First-principles data

Q: What does HSE06 give for barium titanium nitride (BaTiN₂) (#61)?
A: The calculated band gap is 2.58 eV.